First-principles data

At the r²SCAN level, Ta$_3$Y$_2$Ge$_4$ [P2$_1$/c] shows a magnetic moment per atom of 0.0 Bohr magnetons per atom.